Simulation summary

Formula & Space group & Theory & Maximum local spin moment [Bohr magnetons] \\
\hline
NaLiMnS2 & P1 & WC & 4.166 \\
pyrochlore Y2V2O7 & - & HSE & 0.890 \\